Simulation summary

Calculations on a (110) slab of monoclinic Ag4Cu (space group C2/c, monoclinic) (8.7 Å thick layer) with DFT (r2SCAN) yield an E_surf of 1.11 J m-2.

With PET-MAD-S 1.6 (machine-learned potential), we obtain for a neutral Sb vacancy in TiSbTe (space group C2/m) (30-atom cell, from the pure elements) an energy of formation of 0.88 eV.

Calculations on yttrium incorporated on the cadmium sublattice in tetragonal CdIn2O4 (cadmium indate) (space group I41/amd, tetragonal) (on 1 of 4 sublattice sites) with DFT (LDA) (remark: doubtful: it includes the strain energy of another functional's geometry) yield a substitution energy E_sub of -5.06 eV.

Calculations on delta-Ni2Al3 with PET-OMat-S (machine-learned potential) yield a cell volume per atom of 13.8 Å³ per atom.

Calculations on a neutral Rh-on-Mn antisite in MgMn2Rh3 (space group P4/mmm) (24-atom cell, from the pure elements) with hybrid DFT (HSE06) (remark: doubtful: it includes the strain energy of another functional's geometry) yield an energy of formation of 1.07 eV.

Calculations on a thin (110)-oriented layer of Co2Pt2NiAl (≈8 Å thick, Al → B substitution at the outermost Al sites) with DFT (r2SCAN) (remark: doubtful: this method may have relaxed the cell to another structure than the given one) yield a D(E) averaged from about 0.2 eV below to about 0.2 eV above E_F of 0.716 states/eV per atom and a spin polarization near E_F of -36.19 %.

With hybrid DFT (HSE06), we obtain for monoclinic Y3Ga2Ge2 (space group C2/m, monoclinic) a formation energy per atom of -0.85 eV per atom.

Calculations on Mo8CP3 (space group P422) with DFT (r2SCAN) yield a mass per unit volume of 8.917 g/cm3, a nearest-neighbor distance averaged over all atoms of 2.389 Å, a cell length a of 5.608 Å, a lattice parameter c of 5.167 Å, a mean interatomic distance between phosphorus and its 10 nearest neighbouring atoms of 2.500 Å and a mean interatomic distance between carbon and its 10 nearest neighbouring atoms of 2.404 Å.